Computed values

Compound	Case	Theory	Remark	Result
monolayer MoS2, with one top S in 16 missing	etch step CHF3(g) → CHF2 (on 1 S) + F (on 2 Mo) (CHF3 breaking its C-F bond), surface unit cell of 1.40 nm²	HSE06-D3(BJ)//r²SCAN+rVV10	not checked against measurements	energy of the lowest-lying product found for the same dissociation relative to the separated reactants (connectivity may differ from that written) 0.83 eV
adsorbate-free amorphous Al2O3	etch step *AlBr + HBr(g) → *AlBr-Br + H (on 1 Br) (HBr splitting its H-Br bond; once the site has reacted with 1 HBr), one Al whose initial neighbour distances are O 1.71, O 1.79, O 1.82, Br 2.27 Å, in a 1.11 nm² cell	RPBE//r²SCAN+rVV10	not checked against measurements; one patch of a glass that a learned potential made; other bonds change too	reaction energy of the same dissociation, from separated reactants to the lowest product found (bonding may differ from the equation) 0.27 eV
NiO(100) at zero adsorbate coverage	etch step CF3I(g) → CF3 (near the surface, with no covalent bond to it) + I (on 2 Ni) (CF3I breaking its C-I bond), surface unit cell of 1.38 nm²	r²SCAN+rVV10	not checked against measurements; no Hubbard U; other bonds change too	energy of the lowest-lying product found for the same dissociation relative to the separated reactants (connectivity may differ from that written) -1.86 eV